Simulation summary

crystal; symmetry; system; theory; calculated smallest direct gap [eV]
Ca4H6BrCl; C2/m; (010)-plane biaxial strain: +1.5%; hybrid DFT (HSE06); 2.813